Computed values

crystal	system	method	remark	Fermi level above the 4H-SiC VBM at which charge states +3 and +2 have equal formation energy [eV]	Fermi level above the 4H-SiC VBM at which charge states +2 and +1 have equal formation energy [eV]
C vacancy with added H near the interface of nitrided SiO2 on the polar faces of 4H-SiC	3.8 Å into the 4H-SiC from interface 1, the Si face, (0001), of 4H-SiC against nitrided SiO2	HISS	one site in one model; a metastable level in HSE06; the same calculation in HSE06 missed its lab check	1.06	1.01